## AgZn3 (Cmcm)
r2SCAN meta-GGA results
resistivity times mean free path along worst axis: 10.3 ×10⁻¹⁶ Ω m²

## YZn3Ga2 (C2/m)
r2SCAN meta-GGA results
resistivity times mean free path along worst axis: 27.4 ×10⁻¹⁶ Ω m²

## Co2RhGa4 (I4/mmm)
r2SCAN meta-GGA results
resistivity times mean free path along worst axis: 18.3 ×10⁻¹⁶ Ω m²

## Ni8PdP2 (P-1)
r2SCAN meta-GGA results
resistivity times mean free path along worst axis: 17.8 ×10⁻¹⁶ Ω m²

## BaPd6As2 (P4/mmm)
r2SCAN meta-GGA results
resistivity times mean free path along worst axis: 27.6 ×10⁻¹⁶ Ω m²

## Ag5Ga (C2/m)
r2SCAN meta-GGA results
resistivity times mean free path along worst axis: 11.2 ×10⁻¹⁶ Ω m²

## LaRhCu (P-6m2)
r2SCAN meta-GGA results
resistivity times mean free path along worst axis: 26.7 ×10⁻¹⁶ Ω m²

## BaNi (Cmcm)
r2SCAN meta-GGA results
resistivity times mean free path along worst axis: 60.5 ×10⁻¹⁶ Ω m²

## Zr6NiSn2 (P-62m)
r2SCAN meta-GGA results
resistivity times mean free path along worst axis: 38.9 ×10⁻¹⁶ Ω m²

## YNi2Si (Pnma)
r2SCAN meta-GGA results
resistivity times mean free path along worst axis: 48.6 ×10⁻¹⁶ Ω m²

## AgPt2O6 (P-31m)
r2SCAN meta-GGA results
resistivity times mean free path along worst axis: 36.0 ×10⁻¹⁶ Ω m²

## La3Rh2Zn2Si4 (Immm)
r2SCAN meta-GGA results
resistivity times mean free path along worst axis: 24.3 ×10⁻¹⁶ Ω m²